## F on O's site in a stack of amorphous Al2O3 between TaN(001) electrodes, 2.0 angstrom from the electrode's outer atomic plane at interface no. 1, bonding partners 2 Al and 1 Ta, 8.0×10¹³ per square centimetre
GGA-PBEsol results
remark: one site in one model
number of Bader electrons that the electrode gains from the defect: 0.52
Bader charge of the F atom: -0.89 e

## Zr site occupied by La in a stack of amorphous ZrO2 between two TiN(001) contacts with an extra 5.2 O per nm², in a-ZrO2, 8.9 Å from the outermost atomic plane of the electrode at interface 1, coordinated by 6 O, 8.6×10¹³ cm⁻²
r²SCAN results
remark: one site in one model
number of Bader electrons that the electrode gains from the defect: -0.39
Bader charge of the La atom: 2.16 e
length of the La atom's shortest bond, to O: 2.27 Å

## O_i defect in an MIM stack, W(110)/a-Al2O3/W(110), separation of 2.2 Å from the electrode's top atomic plane facing interface 1, areal concentration 8.8×10¹³ cm⁻²
LAK results
remark: one site in one model; unstable Bader basins
number of Bader electrons that the electrode gains from the defect: -1.40
Bader charge of the O atom: -1.63 e

## interstitial H in a stack of monoclinic HfO2(010) between W(110) electrodes with 5.6 more O per nm², separation of 1.3 Å from the electrode's top atomic plane facing interface 1, areal concentration 9.4×10¹³ cm⁻²
HSE results
remark: one site in one model
number of Bader electrons that the electrode gains from the defect: -0.48
Bader charge of the H atom: -0.50 e

## Al replacing Hf in the Pt(111)/m-HfO2(010)/Pt(111) MIM stack, in the m-HfO2 dielectric, 3.1 Å from the terminating plane of the electrode at interface 1, first shell of 7 O, density per area 9.4×10¹³ cm⁻²
r²SCAN results
remark: one site in one model; the defect moves or rebonds away from this site
number of Bader electrons that the electrode gains from the defect: -0.47
length of the Al atom's shortest bond, to O: 1.8 Å
Bader charge of the Al atom: 2.59 e

## interstitial C in a stack of orthorhombic Hf0.5Zr0.5O2 between TiN(111) electrodes with 5.6 more O per nm², separation of 1.4 Å from the electrode's top atomic plane facing interface 1, areal concentration 6.3×10¹³ cm⁻²
r²SCAN results
remark: one site in one model; the defect moves or rebonds away from this site
number of Bader electrons that the electrode gains from the defect: -0.63
length of the C atom's shortest bond, to Ti: 2.08 Å
Bader charge of the C atom: -2.01 e

## N_i defect in an MIM stack, Ru(0001)/a-HfO2/Ru(0001), separation of 1.0 Å from the electrode's top atomic plane facing interface 1, areal concentration 10.5×10¹³ cm⁻²
r²SCAN results
remark: one site in one model
number of Bader electrons that the electrode gains from the defect: -1.08
length of the N atom's shortest bond, to Ru: 1.93 Å
Bader charge of the N atom: -1.19 e

## Nb_Si in the Mo(110)/a-SiO2/Mo(110) stack with 1.8 excess O per nm², at interface 1, 2.6 Å from the electrode's outer plane, bonded to 4 O, 8.9×10¹³ per cm²
HSE results
remark: one site in one model
number of Bader electrons that the electrode gains from the defect: -0.23
Bader charge of the Nb atom: 2.14 e

## interstitial B in a stack of amorphous HfO2 between TiN(001) electrodes with 5.2 extra O per nm², separation of 2.4 Å from the electrode's top atomic plane facing interface 1, areal concentration 8.6×10¹³ cm⁻²
LAK results
remark: one site in one model
number of Bader electrons that the electrode gains from the defect: 1.21
Bader charge of the B atom: 2.45 e

## Ti substituting for Hf in a Ti3AlC(001)/monoclinic HfO2(001)/Ti3AlC(001) stack, at interface 1, 3.0 Å from the electrode's outer plane, bonded to 6 O, 7.5×10¹³ per cm²
HSE results
remark: one site in one model; includes a false magnetism of the electrode
number of Bader electrons that the electrode gains from the defect: -0.21
Bader charge of the Ti atom: 2.01 e

## H substituting for O in a TaC(001)/monoclinic HfO2(001)/TaC(001) stack, 1.9 angstrom from the electrode's outer atomic plane at interface no. 1, bonding partners 2 Hf and 1 Ta, 7.5×10¹³ per square centimetre
GGA-PBEsol results
remark: one site in one model; includes another atom's leaving its site
number of Bader electrons that the electrode gains from the defect: 0.42
Bader charge of the H atom: -0.56 e

## O vacancy in a stack of orthorhombic Hf0.5Zr0.5O2 between W(001) electrodes with 6.0 more O per nm², host: orthorhombic Hf0.5Zr0.5O2, site coordination: 2 Hf + 1 Zr, distance from electrode surface plane: 3.9 Å at interface 2, density: 7.5×10¹³ cm⁻²
LAK results
remark: one site in one model
number of Bader electrons that the electrode gains from the defect: 0.88

## V_O in Pt(111)/a-Al2O3/Pt(111), 2.3 angstrom from the electrode's outer atomic plane at interface no. 1, bonding partners 2 Al and 1 Pt, 9.9×10¹³ per square centimetre
HSE results
remark: one site in one model; only metastable here; run without spin
number of Bader electrons that the electrode gains from the defect: 1.12

## O vacancy in a stack of monoclinic HfO2(010) sandwiched between Mo(110) electrodes, in the m-HfO2 dielectric, 4.4 Å from the terminating plane of the electrode at interface 1, first shell of 3 Hf, density per area 9.4×10¹³ cm⁻²
r²SCAN results
remark: one site in one model
number of Bader electrons that the electrode gains from the defect: 0.28
shortest distance across the vacancy, Hf-Hf: 3.35 Å

## Si_Al in the Mo(110)/a-Al2O3/Mo(110) stack with 6.2 excess O per nm², at interface 1, 2.9 Å from the electrode's outer plane, bonded to 5 O, 8.9×10¹³ per cm²
GGA-PBEsol results
remark: one site in one model; includes another atom's leaving its site
number of Bader electrons that the electrode gains from the defect: 0.36
Bader charge of the Si atom: 3.23 e

## interstitial H in a stack of amorphous HfO2 and amorphous SiO2 between TiN(001) electrodes with 1.7 more O per nm², 2.3 Å from the electrode's outer plane at interface 2 (with the amorphous SiO2), 8.6×10¹³ per cm²
GGA-PBEsol results
remark: one site in one model
number of Bader electrons that the electrode gains from the defect: 0.42
Bader charge of the H atom: 0.64 e